DFT results

At the GGA-PBEsol level, Al2S3 [#9] (biaxially strained by -4.5% in the (001) plane, cell otherwise fixed) shows an E_strain of 26.35 meV atom⁻¹ and a mean in-plane stress (negative in compression) of -5.120 GPa.
At the AM05+U level, EuO6SrTi2 [#121] shows a highest spin moment of any atom of 6.708 Bohr magnetons.
At the r²SCAN level, CGePbSn [#156] (remark: doubtful) shows an electronic density of states near the Fermi level (within about 0.2 eV) of 0.211 states/eV per atom.
According to r²SCAN, MoO6Te [#127] (under an applied pressure of 15 GPa) (remark: doubtful) has a directionally averaged hole effective mass (harmonic mean) of 1.776 m_0.